DFT results

Q: What does GGA-PBE give for Fe6ScGe6 in #191 ([1-100], [11-20] shear strain component = +1.5%)?
A: The magnetization M is 0.84 μB/atom.